First-principles data

[r2SCAN + SOC] VNi14In intermetallic (P4/mmm, tetragonal): μ_orb of V (spins ∥ c) = -0.018 μ_B, orbital moment of V for a-axis magnetisation = -0.008 μ_B